Task: estimate the DFT (r2SCAN) result for Sr<sub>2</sub>Pd<sub>6</sub>Ge (#164).
Answer: Pd 4d orbital occupancy per atom 9.5, centroid of the occupied Pd 4d PDOS (E<sub>F</sub> = 0) -2.64 eV, Ge 4s orbital occupancy per atom 1.5, centroid of the occupied Ge 4s PDOS (E<sub>F</sub> = 0) -9.18 eV, Ge 4p orbital occupancy per atom 2.7 and centroid of the occupied Ge 4p PDOS (E<sub>F</sub> = 0) -4.00 eV

Task: estimate the DFT (r2SCAN) result for Y<sub>2</sub>Rh<sub>5</sub>GeB<sub>2</sub> (#127).
Answer: Ge 4p orbital occupancy per atom 2.8, centroid of the occupied Ge 4p PDOS (E<sub>F</sub> = 0) -3.85 eV, B 2p orbital occupancy per atom 2.4 and centroid of the occupied B 2p PDOS (E<sub>F</sub> = 0) -4.23 eV

Task: estimate the DFT (r2SCAN) result for Eu<sub>2</sub>Tl<sub>3</sub>In (#156).
Answer: Eu 5d orbital occupancy per atom 1.5, centroid of the occupied Eu 5d PDOS (E<sub>F</sub> = 0) -3.04 eV, Eu 4f orbital occupancy per atom 6.9, centroid of the occupied Eu 4f PDOS (E<sub>F</sub> = 0) -0.49 eV, Tl 6s orbital occupancy per atom 1.2 and centroid of the occupied Tl 6s PDOS (E<sub>F</sub> = 0) -7.01 eV

Q: What does DFT (r2SCAN) give for Y<sub>3</sub>ScO (#221)?
A: The Y 4d orbital occupancy per atom is 2.0, the centroid of the occupied Y 4d PDOS (E<sub>F</sub> = 0) is -1.34 eV, the Sc 3d orbital occupancy per atom is 1.7, the centroid of the occupied Sc 3d PDOS (E<sub>F</sub> = 0) is -0.66 eV, the O 2p orbital occupancy per atom is 4.9 and the centroid of the occupied O 2p PDOS (E<sub>F</sub> = 0) is -5.66 eV.

Task: estimate the DFT (r2SCAN) result for HfTiMo (#38).
Answer: Hf 5d orbital occupancy per atom 3.0, centroid of the occupied Hf 5d PDOS (E<sub>F</sub> = 0) -1.31 eV, Ti 3d orbital occupancy per atom 2.9, centroid of the occupied Ti 3d PDOS (E<sub>F</sub> = 0) -1.17 eV, Mo 4d orbital occupancy per atom 5.4 and centroid of the occupied Mo 4d PDOS (E<sub>F</sub> = 0) -1.90 eV

Q: What does DFT (r2SCAN) give for La<sub>2</sub>Au<sub>3</sub>In (#69)?
A: The La 5d orbital occupancy per atom is 2.2, the centroid of the occupied La 5d PDOS (E<sub>F</sub> = 0) is -2.49 eV, the La 4f orbital occupancy per atom is 0.2, the centroid of the occupied La 4f PDOS (E<sub>F</sub> = 0) is -1.82 eV, the Au 5d orbital occupancy per atom is 9.6 and the centroid of the occupied Au 5d PDOS (E<sub>F</sub> = 0) is -4.63 eV.

Task: estimate the DFT (r2SCAN) result for ScFe5 (F-43m).
Answer: Sc 3d orbital occupancy per atom 2.0, centroid of the occupied Sc 3d PDOS (E<sub>F</sub> = 0) -1.61 eV, Fe 3d orbital occupancy per atom 6.8 and centroid of the occupied Fe 3d PDOS (E<sub>F</sub> = 0) -2.10 eV

Q: What does DFT (r2SCAN) give for ScZrCSe (#187)?
A: The Sc 3d orbital occupancy per atom is 1.8, the centroid of the occupied Sc 3d PDOS (E<sub>F</sub> = 0) is -2.76 eV, the Zr 4d orbital occupancy per atom is 2.9, the C 2p orbital occupancy per atom is 3.4, the centroid of the occupied C 2p PDOS (E<sub>F</sub> = 0) is -2.79 eV and the Se 4p orbital occupancy per atom is 4.7.

Task: estimate the DFT (r2SCAN) result for SrNiPN (#129).
Answer: Ni 3d orbital occupancy per atom 8.9, centroid of the occupied Ni 3d PDOS (E<sub>F</sub> = 0) -2.56 eV, P 3p orbital occupancy per atom 3.3, centroid of the occupied P 3p PDOS (E<sub>F</sub> = 0) -5.19 eV, N 2p orbital occupancy per atom 4.4 and centroid of the occupied N 2p PDOS (E<sub>F</sub> = 0) -3.51 eV

Task: estimate the r2SCAN+U result for AgMn<sub>4</sub>O<sub>8</sub> (#87).
Answer: Ag 4d orbital occupancy per atom 9.8, centroid of the occupied Ag 4d PDOS (E<sub>F</sub> = 0) -3.15 eV, Mn 3d orbital occupancy per atom 4.8, centroid of the occupied Mn 3d PDOS (E<sub>F</sub> = 0) -5.29 eV, O 2p orbital occupancy per atom 5.0 and centroid of the occupied O 2p PDOS (E<sub>F</sub> = 0) -4.68 eV

Q: What does r2SCAN+U+rVV10 give for Fr2MoBr6 (Fm-3m)?
A: The Mo 4d orbital occupancy per atom is 4.5, the Mo 4d-band center vs. VBM (occupied states) is -2.91 eV, the Br 4p orbital occupancy per atom is 5.4 and the Br 4p-band center vs. VBM (occupied states) is -1.49 eV.

Task: estimate the DFT (r2SCAN) result for ZrRuSn (P4/nmm).
Answer: Sn 5p orbital occupancy per atom 2.9 and centroid of the occupied Sn 5p PDOS (E<sub>F</sub> = 0) -2.92 eV

Task: estimate the r2SCAN+rVV10 result for CuAuBi (#164).
Answer: Cu 3d orbital occupancy per atom 9.8, centroid of the occupied Cu 3d PDOS (E<sub>F</sub> = 0) -2.64 eV, Au 5d orbital occupancy per atom 9.6, centroid of the occupied Au 5d PDOS (E<sub>F</sub> = 0) -5.02 eV, Bi 6s orbital occupancy per atom 1.9 and centroid of the occupied Bi 6s PDOS (E<sub>F</sub> = 0) -10.94 eV

Q: What does DFT (r2SCAN) give for Ca<sub>2</sub>IrCu<sub>3</sub> (#166)?
A: The Ir 5d orbital occupancy per atom is 8.6, the centroid of the occupied Ir 5d PDOS (E<sub>F</sub> = 0) is -2.29 eV, the Cu 3d orbital occupancy per atom is 9.8 and the centroid of the occupied Cu 3d PDOS (E<sub>F</sub> = 0) is -3.12 eV.

Q: What does DFT (r2SCAN) give for ScZr<sub>3</sub>C<sub>2</sub>S<sub>2</sub> (#156)?
A: The Sc 3d orbital occupancy per atom is 1.8, the centroid of the occupied Sc 3d PDOS (E<sub>F</sub> = 0) is -2.91 eV, the Zr 4d orbital occupancy per atom is 2.9, the centroid of the occupied Zr 4d PDOS (E<sub>F</sub> = 0) is -3.51 eV, the C 2p orbital occupancy per atom is 3.4 and the centroid of the occupied C 2p PDOS (E<sub>F</sub> = 0) is -3.06 eV.

Task: estimate the DFT (r2SCAN) result for Ni<sub>3</sub>PtGe<sub>4</sub> (#6).
Answer: Ge 4p orbital occupancy per atom 2.8 and centroid of the occupied Ge 4p PDOS (E<sub>F</sub> = 0) -4.29 eV

Task: estimate the DFT (r2SCAN) result for Y<sub>2</sub>Ni<sub>2</sub>Se (#166).
Answer: Y 4d orbital occupancy per atom 2.1, centroid of the occupied Y 4d PDOS (E<sub>F</sub> = 0) -2.99 eV, Ni 3d orbital occupancy per atom 8.8, centroid of the occupied Ni 3d PDOS (E<sub>F</sub> = 0) -2.31 eV, Se 4p orbital occupancy per atom 4.7 and centroid of the occupied Se 4p PDOS (E<sub>F</sub> = 0) -4.29 eV

Task: estimate the DFT (r2SCAN) result for V<sub>2</sub>MoRh (#123).
Answer: V 3d orbital occupancy per atom 3.8, centroid of the occupied V 3d PDOS (E<sub>F</sub> = 0) -2.29 eV, Mo 4d orbital occupancy per atom 5.4, centroid of the occupied Mo 4d PDOS (E<sub>F</sub> = 0) -2.67 eV, Rh 4d orbital occupancy per atom 8.3 and centroid of the occupied Rh 4d PDOS (E<sub>F</sub> = 0) -3.56 eV

Q: What does r2SCAN+rVV10 give for TiAsTe<sub>4</sub> (#12)?
A: The Ti 3d orbital occupancy per atom is 2.8, the centroid of the occupied Ti 3d PDOS (E<sub>F</sub> = 0) is -1.93 eV, the As 4s orbital occupancy per atom is 1.9, the centroid of the occupied As 4s PDOS (E<sub>F</sub> = 0) is -10.74 eV, the As 4p orbital occupancy per atom is 3.0 and the centroid of the occupied As 4p PDOS (E<sub>F</sub> = 0) is -4.25 eV.

Q: What does DFT (r2SCAN) give for CrMnCoSi (F-43m)?
A: The Cr 3d orbital occupancy per atom is 5.1, the centroid of the occupied Cr 3d PDOS (E<sub>F</sub> = 0) is -2.42 eV, the Mn 3d orbital occupancy per atom is 6.0, the centroid of the occupied Mn 3d PDOS (E<sub>F</sub> = 0) is -2.36 eV, the Co 3d orbital occupancy per atom is 7.9 and the centroid of the occupied Co 3d PDOS (E<sub>F</sub> = 0) is -2.50 eV.

Task: estimate the DFT (r2SCAN) result for Sc<sub>3</sub>Ti<sub>3</sub>In<sub>2</sub> (#6).
Answer: In 5p orbital occupancy per atom 2.9 and centroid of the occupied In 5p PDOS (E<sub>F</sub> = 0) -1.98 eV

Task: estimate the DFT (r2SCAN) result for Zr<sub>4</sub>BiSb (#107).
Answer: Zr 4d orbital occupancy per atom 3.2, centroid of the occupied Zr 4d PDOS (E<sub>F</sub> = 0) -1.75 eV, Bi 6s orbital occupancy per atom 1.5, centroid of the occupied Bi 6s PDOS (E<sub>F</sub> = 0) -11.95 eV, Bi 6p orbital occupancy per atom 3.6 and centroid of the occupied Bi 6p PDOS (E<sub>F</sub> = 0) -3.67 eV

Q: What does DFT (r2SCAN) give for Ag<sub>3</sub>In<sub>8</sub>Ga (#221)?
A: The Ag 4d orbital occupancy per atom is 9.7, the centroid of the occupied Ag 4d PDOS (E<sub>F</sub> = 0) is -5.61 eV, the In 5s orbital occupancy per atom is 1.2, the centroid of the occupied In 5s PDOS (E<sub>F</sub> = 0) is -5.24 eV, the In 5p orbital occupancy per atom is 1.9 and the centroid of the occupied In 5p PDOS (E<sub>F</sub> = 0) is -3.31 eV.

Q: What does DFT (r2SCAN) give for BaSr<sub>2</sub>LaPd (#123)?
A: The Ba 5p orbital occupancy per atom is 6.0, the centroid of the occupied Ba 5p PDOS (E<sub>F</sub> = 0) is -14.72 eV, the La 5d orbital occupancy per atom is 2.4, the centroid of the occupied La 5d PDOS (E<sub>F</sub> = 0) is -1.17 eV, the La 4f orbital occupancy per atom is 0.1 and the centroid of the occupied La 4f PDOS (E<sub>F</sub> = 0) is -2.23 eV.